Simulation summary

Task: estimate the DFT-LDA result for MnFe5Ga4 (space group P4/mmm).
Answer: volume 11.0 Å³/atom

Q: What does GGA-PBEsol give for RuNi3Cu4 (space group Cmm2)?
A: The bulk modulus is 208 GPa.

Task: estimate the HSE result for BeSnPBi (space group Cc).
Answer: computed smallest direct gap 0.649 eV, shear modulus (Hill average) 39.83 GPa, Young's modulus (Hill average) 97.96 GPa, Poisson's ratio (Hill average) 0.230, longitudinal speed of sound in a polycrystal 4.264 km/s and transverse speed of sound in a polycrystal 2.526 km/s

Task: estimate the r²SCAN result for In4GeS3 (space group I4/mmm) (at 1 GPa).
Answer: density of states within about 0.2 eV of the Fermi level 0.251 states/eV per atom

Q: What does PET-MAD-S 1.6 (machine-learned potential) give for K9NTe3 (space group Pm-3m)?
A: The lowest optical phonon at the zone centre (negative if imaginary) is 49.27 cm⁻¹.

Task: estimate the MACE-MPA-0 (machine-learned potential) result for GdAgS2 (space group R-3m).
Answer: elastic constant C44 7.94 GPa, Poisson's ratio (Hill average) 0.376, longitudinal speed of sound in a polycrystal 3.644 km/s, transverse speed of sound in a polycrystal 1.623 km/s and elastic Debye temperature 194.6 K

Q: What does GGA-PBEsol give for SrCuTeO6 (space group P-31c) (remark: doubtful: the cells may be in different spin or electronic states, so their differences needn't come from the stated change)?
A: The density of states within about 0.4 eV of the Fermi level is 0.506 states/eV per atom and the energy relative to the P312 order is 2.412 meV/atom.

Task: estimate the r²SCAN result for Ca2Sr2SiGe (space group P-4m2).
Answer: elastic constant C33 77.97 GPa, elastic constant C44 16.12 GPa, Poisson's ratio (Hill average) 0.240, longitudinal speed of sound in a polycrystal 4.662 km/s, transverse speed of sound in a polycrystal 2.727 km/s and elastic Debye temperature 277.9 K